Computed values

| crystal | space group | system | theory | remark | result |
|---|---|---|---|---|---|
| O vacancy with added F near the interface of SiO2 on the polar faces of 4H-SiC (model 3) | - | 0.8 Å deep in amorphous SiO<sub>2</sub> measured from interface 1, SiO<sub>2</sub> on the (0001) Si face of 4H-SiC | DFT-HSE06 | one site in one model; the passivant doesn't stay bonded at the defect | total spin magnetic moment (q = 0) 1 Bohr magnetons; closest-neighbor bond length of the F atom, to Si, charge state 0 1.602 angstrom; IAO charge on the fluorine atom (q = 0) -0.52 e; highest Hirshfeld atomic spin density, on C, q = 0 0.63 Bohr magnetons |
| 4H-SiC | - | Rh substitutional on Si (RhSi), 4H polytype, charge -2, spin 3/2, on the hexagonal site of Si, about C3v symmetry, nucleus: C with 3 Si at 1.82 Å and 1 Rh at 2.09 Å, 2.09 Å from the atom with the most spin | r2SCAN on HSE06 geometries | in a test radical the isotropic part was over 25% off the all-electron value | carbon-13 contact hyperfine coupling 10.1 MHz; axial component b of the carbon-13 hyperfine tensor (A∥ = a + 2b) 4.09 MHz |
| H at the Σ3 (112)[1-10] symmetric tilt grain boundary in fcc Ir | - | interstitial, 5.52 solute atoms per nm² | LAK + Landauer transport | the same calculation in r2SCAN missed its lab check on pure metals' clean boundaries; may not be converged | segregation-induced change in GB specific resistance -0.054 fΩ m²; areal resistance 0.549 fΩ m²; mean probability of electron backscattering at the interface 51.9 %; Landauer conductance per unit area 0.9454 ×10¹⁵ S/m² |
| W on Ga's site near the interface of amorphous SiO2 on β-Ga2O3(-201) | - | 2.6 Å into the β-Ga2O3 from interface 1 | DFT-HSE06 | one site in one model; shallow levels aren't counted | stable charge with the Fermi level at the VBM of β-Ga<sub>2</sub>O<sub>3</sub> 3 e; most stable charge state q with Fermi level at the conduction-band minimum of β-Ga<sub>2</sub>O<sub>3</sub> 0.00 e |
| a-GaZnO (Ga:Zn = 1:5) | - | Zn atom (bonded to 4 O; 2.73 Å from the defect) at an O vacancy (charge +2; the missing O was bonded to 1 Ga and 2 Zn; nearest metals Ga at 2.4 Å, Zn at 2.7 Å, Zn at 2.7 Å, Zn at 2.7 Å and Zn at 2.8 Å) | HSE06 on r2SCAN geometries | such values missed their lab check; a learned potential made the glass | ⁶⁷Zn NMR quadrupolar coupling parameter C_Q -14.5 MHz |
| amorphous Ga<sub>2</sub>O<sub>3</sub> | - | Ga atom (bonded to 4 O; 2.62 Å from the defect) at an O vacancy holding one H (charge +1; as H on metal; the missing O was bonded to 3 Ga; nearest metals Ga at 1.9 Å, Ga at 2.2 Å, Ga at 2.6 Å, Ga at 2.7 Å and Ga at 2.9 Å) | LAK on r2SCAN geometries | such values missed their lab check; a learned potential made the glass | nuclear quadrupole coupling constant C_Q of ⁷¹Ga 28.0 MHz |
| Ni<sub>2</sub>Al<sub>3</sub> | P-3m1 | interstitial Ar (Ar<sub>i</sub>) diffusion, maximum over directions in the (001) plane, p(Ar) = 1 bar, assuming infinite dilution and no compound formation | RPBE + harmonic transition-state theory on rescaled r2SCAN geometries and vibrations | not checked against measurements; one saddle of the network is mostly a move of host atoms, with an assumed prefactor; reaching this path from the most stable site may cost more | common logarithm of the permeability coefficient in atoms per metre per second at 100 °C -87.5; common logarithm of the permeability coefficient in atoms per metre per second at 400 °C -41.7; common logarithm of the permeability coefficient in atoms per metre per second at 800 °C -20.4 |
| InGaZnO4 | P2/m | Al on Zn's site next to interstitial O, with its cations ordered, net spin 0 μB at charge +1 and 1 μB at charge 0, in a metastable form at charge +1 | DD-r2SCAN | a lower electronic state was found; one charge is never the lowest (negative U); from an extrapolated curve; such barriers missed their lab check, and real ones can be far lower | ΔE<sub>b</sub> for electron capture, q = +1 (classical, from potential energy curves along the configuration coordinate) 0.37 eV; activation barrier for capture of an electron at charge +1, Marcus model 0.22 eV; activation barrier for capture of a hole at charge 0, Marcus model 0.06 eV |